PBEsol on r2SCAN geometries predicts that Ru-site Ag in amorphous Ru$_{50}$Zr$_{50}$ (averaged over sites) (remark: not checked against measurements; a learned potential made the glass) has a ΔE$_{sub}$, reference: bulk Ag, bulk Ru of 0.50 eV.

RPBE on r2SCAN geometries gives Ta-site Na in amorphous Ir$_{45}$Ta$_{55}$ (averaged over sites) (remark: not checked against measurements; a learned potential made the glass; only 2 sites gave a value) a ΔE$_{sub}$, reference: bulk Na, bulk Ta of 3.24 eV.

BEEF-vdW on rescaled rev-vdW-DF2 geometries predicts that a single Mo-for-Si substitution 5.0 Å under the mixed Si–Ti termination of TiSi(210) (cell axes ordered b < c < a) (remark: the same calculation in rev-vdW-DF2 missed its lab check on pure metals) has a substitution energy of Mo for Si relative to bulk Mo and bulk Si of 2.82 eV.

rev-vdW-DF2 gives the Sc_Ru defect 2.1 Å beneath the Al/Ru-terminated (110) surface of RuAl (remark: this method missed its lab check on pure metals) a substitution energy of Sc for Ru relative to bulk Sc and bulk Ru of -0.67 eV and a seg. energy (ref. like site at depth 4.2 Å, negative favors this site) of -0.94 eV.

DFT (r2SCAN) predicts that Ta-site Sn in amorphous TaB$_{2}$ (averaged over sites) (remark: not checked against measurements; a learned potential made the glass) has a ΔE$_{sub}$, reference: bulk Sn, bulk Ta of 4.67 eV.

RPBE on r2SCAN geometries predicts that Ta-site Sn in amorphous Ir$_{45}$Ta$_{55}$ (averaged over sites) (remark: not checked against measurements; a learned potential made the glass; only 2 sites gave a value) has a ΔE$_{sub}$, reference: bulk Sn, bulk Ta of 1.00 eV.

r2SCAN+rVV10 on rescaled rev-vdW-DF2 geometries gives Nb_Cu in Cu(100) (site depth 5.4 Å) (remark: the same calculation in rev-vdW-DF2 missed its lab check on pure metals) a substitution energy of Nb for Cu relative to bulk Nb and bulk Cu of 1.24 eV.

r2SCAN+rVV10 on rescaled rev-vdW-DF2 geometries predicts that substitutional Nb at a top-layer Al site of the Al/Rh-terminated RhAl(110) surface (remark: the same calculation in rev-vdW-DF2 missed its lab check on pure metals) has a substitution energy of Nb for Al relative to bulk Nb and bulk Al of 1.50 eV and a seg. energy (ref. like site at depth 4.3 Å, negative favors this site) of -0.44 eV.